Computed values

Within r2SCAN+rVV10, the hafnium germanate (112) (scheelite type)/palladium (001) interface (remark: this method failed a lab check: a work of adhesion's change between two substrates) is found to have a work of separation of 1.74 J m-2, a work of adhesion Wad (at most 2γ_metal) of 1.74 J m-2 and a contact angle (CA) of 100 °.